1. Li2CaMgN2 (space group P21/m): derived from the RPA on formation and cohesion (on PBEsol's orbitals) RPA-calculated energy of formation per atom of nitrogen -2.05 eV
2. rocksalt-derived NbMg2N3 (space group C2/m): derived from the RPA on formation and cohesion (on PBEsol's orbitals) RPA-calculated energy of formation per atom of nitrogen -2.18 eV
3. NbLiN2 (space group Pnma): derived from the RPA on formation and cohesion (on PBEsol's orbitals) RPA-calculated energy of formation per atom of nitrogen -1.85 eV
4. MgCa5B2N6 (space group Cmmm): derived from the RPA on formation and cohesion (on PBEsol's orbitals) RPA-calculated energy of formation per atom of nitrogen -2.52 eV
5. NaBeN (space group Cmce): derived from the RPA on formation and cohesion (on PBEsol's orbitals) RPA-calculated energy of formation per atom of nitrogen -2.11 eV
6. beta-NaFeO2-type MgSiN2: derived from the RPA on formation and cohesion (on PBEsol's orbitals) RPA-calculated energy of formation per atom of nitrogen -2.56 eV
7. BeSiN2 (space group Cmmm): derived from the RPA on formation and cohesion (on PBEsol's orbitals) RPA-calculated energy of formation per atom of nitrogen -2.52 eV
8. VLiN2 (space group P41212): derived from the RPA on formation and cohesion (on PBEsol's orbitals) RPA-calculated energy of formation per atom of nitrogen -1.48 eV